When MoO2Cl2 adsorbed on a full inhibitor layer of aniline (bound by aniline → C6H6N* + ½ H2; 3.3 per nm²) on bare Ru(10-10) (0.92 nm² cell) is calculated with rev-vdW-DF2//r²SCAN+rVV10 (remark: not checked against measurements; its electronic state is in doubt; r2SCAN+rVV10's magnetism here may be an artefact; the inhibitors move aside, over an unknown barrier), the molecular adsorption energy (negative if bound) is -1.00 eV.

When the reaction O-H* + HfCl4 → O-HfCl3* + HCl at a full inhibitor layer of benzotriazole (bound by benzotriazole + OH* → C6H4N3* + H2O; 4.2 per nm²), less one molecule per cell, on a-HfO₂ (6.7 OH/nm²) (supercell area of 1.19 nm²) is calculated with rev-vdW-DF2//r²SCAN+rVV10 (remark: not checked against measurements; an unconfirmed saddle; one patch of a glass that a learned potential made), the transition-state energy (relative to the separated reactants) is 0.24 eV, the activation barrier (from the adsorbed state) is 1.12 eV and the shift of the transition-state energy by the inhibitor (inhibited less uninhibited surface, each at its best site) is 1.55 eV.

We ran transition-state theory on optB88-vdW//r²SCAN+rVV10 on the reaction O-H* + Ru(tmm)(CO)3 → O-Ru(CO)3(tmm·H)* (Ru(tmm)(CO)3 = tricarbonyl(trimethylenemethane)ruthenium) at a full inhibitor layer of octylphosphonic acid (bound by OctPO3H2 + OH* → PC8H18O3* + H2O; 4.1 per nm²), less one molecule per cell, on amorphous SiO2 with 4.1 OH per nm² (1.45 nm² cell, gas at 10 Pa) (remark: not checked against measurements; an unconfirmed saddle; one patch of a glass that a learned potential made; the product can fall back, so it assumes a further step that takes 1 s; the reference layer relaxed to a lower form; the slab has a lower form; with estimated vibrations) and found that its log10 of the net rate per site in s⁻¹, ignoring competing reactions (150 °C) is -25.3, its log10 of the net rate per site in s⁻¹, ignoring competing reactions (250 °C) is -23.2 and its log10 of the net rate per site in s⁻¹, ignoring competing reactions (350 °C) is -21.8.

When the reaction Ru(CO)3(dmbd·H)* + H2 → RuH(CO)3* + dmbd·H2 on TiN(111), with a full layer of O in the places of the next N, and H on one O in three, carrying the product of O-H* + Ru(dmbd)(CO)3 → O-Ru(CO)3(dmbd·H)* (0.93 nm² cell) is calculated with optB88-vdW//r²SCAN+rVV10 (remark: not checked against measurements; a higher saddle may lie on the way; the reference surface relaxed to a lower form), the transition-state energy (relative to the separated reactants) is 0.76 eV.

We ran transition-state theory on rev-vdW-DF2//r²SCAN+rVV10 on the reaction [C6H6N]* + Si2Cl6 → Cl* + [C6H6N]Si(SiCl3)Cl2 at a full inhibitor layer of aniline (bound by aniline → C6H6N* + ½ H2; 5.4 per nm²) on bare Cu(111) (1.48 nm² cell, gas at 10 Pa) (remark: not checked against measurements; a higher saddle may lie on the way; a surface atom is drawn up, over an unknown barrier; an inhibitor lifts off the surface, over an unknown barrier; an unconfirmed saddle; with estimated vibrations) and found that its log10 of the net rate per site in s⁻¹, ignoring competing reactions (250 °C) is -12.7, its log10 of the net rate per site in s⁻¹, ignoring competing reactions (400 °C) is -9.9 and its log10 of the net rate per site in s⁻¹, ignoring competing reactions (550 °C) is -8.1.

When tetrakis(dimethylamido)hafnium adsorbed on a full inhibitor layer of butanethiol (bound by BuSH → C4H9S* + ½ H2; 5.3 per nm²), less one molecule per cell, on W(110) with a (2×1) overlayer of 0.5 ML O in threefold hollow sites (1.70 nm² slab cell, gas phase at 10 Pa) is calculated with transition-state theory on rev-vdW-DF2//r²SCAN+rVV10 (remark: not checked against measurements; the reference layer relaxed to a lower form; with estimated vibrations), the log10 of the equilibrium fractional coverage by the intact molecule, ignoring reactions (250 °C) is -11.0.